First-principles data

Compound	Case	Functional	Remark	Result
As-substituted 2H-MoSe₂ (P63/mmc, 6.25% of the Se sublattice, 2.0×10²¹ dopants/cm³)	non-SOC calculation, bulk layered phase, ordered array of charge-neutral dopants, undoped lattice constants from r2SCAN+rVV10	TASK on r2SCAN+rVV10 geometries	the same calculation in HSE06 missed its lab check	c-axis optical effective mass of the pure host with the Fermi level rigidly shifted to give the same hole density 1.59 m0; optical (conductivity) effective mass of holes normal to the c axis (undoped host, RBA, same carrier density) 0.857 m0
hydrogen interstitial (H_i) in a-In-Ga-Zn-O with In:Ga:Zn = 4:2:3	mean over 4 sites with 3 In around the hydroxyl's O, Fermi level at the conduction band minimum, against ½H2	hybrid DFT (HSE06)	a learned potential made the glass; not checked against measurements	formation energy in charge state +1 -0.78 eV
a-SiO₂ (4.1 OH/nm²)	reaction [C2H3O2]* + RuCp2 → C5H5* + [C2H3O2]Ru(C5H5) (RuCp2 = bis(cyclopentadienyl)ruthenium) at a full inhibitor layer of acetic acid (bound by AcOH + OH* → C2H3O2* + H2O; 3.4 per nm²), lateral cell area 1.45 nm², under 10 Pa of gas	transition-state theory on r2SCAN+rVV10	not checked against measurements; from a constrained structure, not a true saddle; one patch of a glass that a learned potential made; the slab has a lower form; with estimated vibrations	log10 of the frequency factor for reaction of the adsorbed molecule in s⁻¹ at 250 °C 11.6; log10 k_fwd (k_fwd in s⁻¹, adsorbed reactant) at 250 °C -25.7
one arsenic atom incorporated on the cobalt sublattice of CoSi at 4.3 Å below the Co/Si-terminated (100) face	-	BEEF-vdW on rescaled rev-vdW-DF2 geometries	the same calculation in rev-vdW-DF2 missed its lab check on pure metals; the clean slab may be magnetic	E_sub (As from AsH₃(g) − 3/2 H₂(g), Co to FM bulk Co) 3.71 eV
(La, Nb) co-doped monoclinic HfO₂ (P21/c) with 6.25% La and 6.25% Nb on the cation sites	epitaxially strained to the (001) plane of the polar phase at 0% biaxial strain, in its own lowest-energy orientation, single Hf₂₈La₂Nb₂O₆₄ SQS	DFT-PBEsol	not checked against measurements	direction-averaged clamped-strain static permittivity 20.2; strain-clamped static relative permittivity normal to the film, longest cell axis out of plane and unique twofold axis in plane 16.6; ε∞ (mean) 5.11; minimum principal static dielectric constant (clamped, constant strain) 16.3; middle eigenvalue of the static dielectric tensor at fixed strain 21.7; highest principal static k value at fixed strain 22.7
wurtzite GaN(0001) capacitor with shorted RuAl(110) electrodes	thickness = 8 cation planes, misfit strain applied to the CsCl-type RuAl electrodes, abrupt interfaces and a single domain assumed	RPBE on r2SCAN+rVV10 geometries	the same calculation in HSE06 missed its lab check; the electrode is strained by up to 7.6%; in GaN, electron barriers came out too high and hole barriers too low	electron SBH at the interface on the tail side of the polarization vector 0.71 eV; conduction-band offset from the electrode Fermi level (P toward the interface) 1.09 eV; φBp at the interface where P points from the electrode into the film 1.31 eV; hole barrier height for polarization directed toward the interface 0.93 eV
gas-phase reaction Si(NEt2)4 + HF → SiF(NEt2)3 + HNEt2	-	ωB97M(2)//PBE0-D3(BJ)	not checked against measurements	reaction enthalpy ΔHr at T = 298 K -100.1 kJ mol⁻¹
dissociation of adsorbed SiH₂I₂ into adsorbed SiHI₂ and H on O-covered, Si-terminated tetragonal MoSi₂(112) (12.1 O nm⁻²)	1.24 nm² surface supercell	harmonic transition-state theory on optB88-vdW//rev-vdW-DF2	the same calculation in rev-vdW-DF2 missed its lab check on clean surfaces' barriers; the layer has a lower arrangement that the search missed; the surface itself rearranges; may include a further rebuilding of the surface	decadic logarithm of the reactive sticking coefficient at 300 °C in the absence of blocking by the layer -6.0
single gas-phase pair of neutral Na and Ni atoms	lowest-lying state found, measured from the free-atom dissociation limit	scalar-relativistic LDA	not checked against measurements	E_int at R = 0.45 Å 817.5 eV; E_int at R = 0.5 Å 594.4 eV; E_int at R = 0.6 Å 335.7 eV; E_int at R = 0.7 Å 202.4 eV; E_int at R = 0.8 Å 124.3 eV; E_int at R = 0.9 Å 75.17 eV
the asymmetric 50.1° grain boundary (2 -3 0)/(-2 8 -7) (Σ39) in CsCl-type NiAl	-	PBEsol + Landauer transport	the same calculation in r2SCAN missed its lab check on pure metals' clean boundaries; a form of nearly equal energy has another resistance; may not be converged	ASR (area-specific resistance) 0.713 fΩ m²; mean electron reflection probability for incidence from the (2 3̄ 0) grain 41.9 %; mean electron reflection probability for incidence from the (2̄ 8 7̄) grain 43.0 %; areal Landauer conductance 0.5957 ×10¹⁵ S/m²
an extra Ir atom in amorphous W39Si23N38	relaxed from the largest voids, mean over sites	DFT (r2SCAN)	a learned potential made the glass	atoms-in-molecules (AIM) charge on Ir at the saddle of the easiest diffusion jump -0.91 e; Bader volume of Ir at the saddle point of the lowest-barrier hop 20.7 Å^3; atomic magnetic moment of Ir at the saddle of the minimum-barrier hop 0.1 μB; nearest-neighbor distance of Ir at the saddle point of the lowest-barrier hop 2.16 Å
gas-phase reaction Cr(C2Me2)(CO)5 → Cr(C2Me2)(CO)4 + CO	C2Me2: 2-butyne	PBE0-D3(BJ)	this method missed its lab check	bond dissociation enthalpy (BDE) at 298 K 70.9 kJ mol⁻¹; reaction entropy change at 298 K, 1 bar 148 J/(mol K)